First-principles data

ωB97M-V//ωB97X-D3(BJ) predicts that gaseous SiMe(iPr) (name: isopropyl(methyl)silicon) (remark: not checked against measurements) has an electron affinity E(optimized neutral) − E(optimized anion) of 0.46 eV.
LC-ωPBE-D3(BJ)/SMD//B3LYP-D4 gives the aqueous cleavage of the Sb-O bond of Sb(OH)2-OSb(OH)2 (a cluster model of the native oxide of a III-V compound of Sb) by OH⁻ (associative pathway, 3 additional explicit waters, etchant concentration 1 mol/L) (remark: this method missed its lab check) a Gibbs energy of activation at 25 °C taken as the largest increase from the reactants or any preceding minimum of 28.3 kJ mol⁻¹ and a log10(k_Eyring/s⁻¹) per bond at 25 °C with 1 mol/L etchant of 7.8.
B2GP-PLYP-D3(BJ)//ωB97X-D3(BJ) predicts that the gas-phase dissociative electron attachment e⁻ + MoCpCl(CO)2 → MoCl(CO)2 + Cp⁻ (remark: not checked against measurements; a ground state's spin is unsure) has a minimum energy thermochemically required for the reaction at 0 K of 2.61 eV.
DD-PBE0 on HSE06 geometries gives oxygen-site carbon complexed with hydrogen in an interstitial position in low quartz (SiO2) (charge state 0, total spin 1/2, approximate point group C1) a total carbon spin population of 0.80 electrons, a total hydrogen spin population of 0.07 electrons, a total oxygen spin population of 0.10 electrons and a total silicon spin population of 0.04 electrons.
r²SCAN gives amorphous Ta50Si20N30 with one Ta atom replaced by Sn (averaged over the different sites) (remark: not checked against measurements; a learned potential made the glass) an energy of substitution with Sn and Ta chemical potentials taken from the bulk elements of 2.67 eV.
PBEsol + Landauer transport predicts that Mo at the (10-11)[1-210] symmetric tilt grain boundary in hcp Ru (substituting for Ru, 2.53 solute atoms per nm²) (remark: the same calculation in r2SCAN missed its lab check on pure metals' clean boundaries; may not be converged) has a RA_doped − RA_clean of 0.055 fΩ m², an area-specific resistance of 0.339 fΩ m², a mean electron reflection probability of 35.4 % and a Landauer–Büttiker conductance per unit area of 1.044 ×10¹⁵ S/m².
LAK on r2SCAN geometries predicts that a Zn atom (neighbours O at 1.95, 1.98, 1.99 and 2.00 Å; nearest metal Zn at 2.77 Å; 3.06 Å from the defect) at interstitial H (charge 0; as H on metal; nearest metals Zn at 1.7 Å, Zn at 1.7 Å, Zn at 2.5 Å, Zn at 2.9 Å and Zn at 3.0 Å) in amorphous indium-zinc oxide (1:5 In:Zn) (remark: a learned potential made the glass; the structure isn't a minimum in HSE06; this form is never the stable one in HSE06) has a Ns↑ − Ns↓ in the atom's PAW sphere of -0.002 electrons, a p-projected spin density integrated over the atomic PAW sphere of -0.002 electrons and a d-orbital spin population in the atom's PAW sphere of 0.005 electrons.
LAK ΔSCF on r2SCAN geometries predicts that an O atom (bonded to 4 Hf at 2.09 to 2.24 Å; 4.1 Å into the monoclinic HfO2(001) from the electrode's outer plane) in a stack of monoclinic HfO2(001) slab contacted on both sides by TiN(111) (remark: atoms' shifts narrowly missed their lab check; one small model of the interface; the oxide's binding energies are probably too high) has an O 1s CEBE (zero at EF, scale calibrated to one measured line) of 531.78 eV.